{"compound": "Zr4Ni4GeSi3", "space_group": "Pm, monoclinic", "method": "r²SCAN", "density of electronic states g(E) within roughly 0.4 eV on either side of the Fermi level [states/eV per atom]": 0.422}